Simulation summary

otherwise hydrogen-covered silicon (110) face, band of the Si-H stretch of SiH bonded to Ge and two Si (one mode per cell) at the reacting site before the step SiH2Cl2(g) → SiH2Cl* + Cl* (at two bonded surface atoms (bare Ge and bare Ge)), cell covering 1.3 square nanometres; rev-vdW-DF2; harm. freq. 2048 cm^-1
α-cristobalite SiO2(101) with 4.9 single silanols per nm², gain peak (mostly the O-H stretch of OH bonded to Ru and Si) in the infrared difference spectrum (after less before, reacting groups only, field normal to the surface, 20 cm-1 line width) of the step O-H* + RuCp2 → O-Ru(C5H5)* + CpH, 1.6 nm² cell; r2SCAN+rVV10 (remark: such values missed their lab check in r2SCAN+rVV10; the product may have lower forms); harm. freq. 3790 cm^-1